Simulation summary

Crystal & Symmetry & Case & Theory & Result \\
\hline
diamond-cubic Ge & Fd3̄m & Al_{Ge}-Fᵢ associate, at the measured lattice, charge -2, C3v symmetry, atom: the defect's F, with 1 Al and 9 Ge as neighbours & r2SCAN & highest single-atom vibrational wavenumber with all other atoms frozen 413 cm-1; Einstein wavenumber along the intermediate principal axis (all other atoms fixed) 236 cm-1; Einstein wavenumber along the softest principal axis (all other atoms fixed) 235 cm-1 \\
diamond cubic Si & - & S_{Si} center, charge +2, Td symmetry, atom: the defect's S, with 4 Si as neighbours & r2SCAN & highest single-atom vibrational wavenumber with all other atoms frozen 238 cm-1; Einstein wavenumber along the intermediate principal axis (all other atoms fixed) 238 cm-1; Einstein wavenumber along the softest principal axis (all other atoms fixed) 237 cm-1; Einstein wavenumber ν̃_E in the stiffest direction with the remaining atoms held fixed (supercell of 64 sites, one k-point) 241 cm-1 \\